DFT results

- wurtzite MgTe (P63mc): r²SCAN (remark: signs depend on the cell's orientation) SHG coefficient d33 9.35 pm/V, SHG coefficient d31 -4.90 pm/V
- cubic Pr2O3 (No. 206): r²SCAN specific heat at constant volume at 298 K 0.319 J g⁻¹ K⁻¹
- monoclinic Cu2CdSnTe3Se (No. 8), valence-band holes: r2SCAN+SOC (remark: The undoped crystal's own electrons and holes change the coefficient by 10 μV/K or more up to 10¹⁹ per cm³ at 300 K, up to 10²⁰ at 600 K and up to 10²⁰ at 900 K, and the second set's often at heavier doping and lower temperature too. Those values, of which some even have their sign reversed, hang on the gap, and on giving electrons and holes the same relaxation time. r2SCAN usually makes a gap too narrow. HSE06 gives these bands a gap of 0.51 eV) Seebeck coefficient at 900 K and a carrier concentration of 1e+18 cm⁻³ -43 μV/K, Seebeck coefficient at 900 K and a carrier concentration of 1e+19 cm⁻³ -19 μV/K, Seebeck coefficient at 900 K and a carrier concentration of 1e+20 cm⁻³ 152 μV/K, Seebeck coefficient at 900 K and a carrier concentration of 1e+21 cm⁻³ 114 μV/K
- MnTiV2O6 (P1): r2SCAN+U and HSE06 highest infrared-active longitudinal optical mode frequency 747 1/cm